When InAlO3 (P63/mmc) (at 3 GPa) is calculated with PBE, the calculated band-gap energy is 2.5 eV. We ran HSE06 on macedonite (PbTiO$_{3}$) (+3.6% biaxial strain parallel to (100)) and found that its calculated band-gap energy is 3.0 eV. When Cd1 S1 (I-4m2) (using the MnS cell parameters) is calculated with r2SCAN, the calculated band-gap energy is 1.9 eV. Experiment gives unstrained Cd1 S1 (P63mc) a band gap of 2.4 eV (bulk). When Cu6 Ir3 Pt1 (P-6m2) (pressurized to 6 GPa) is calculated with LDA, the calculated band-gap energy is 0.0 eV.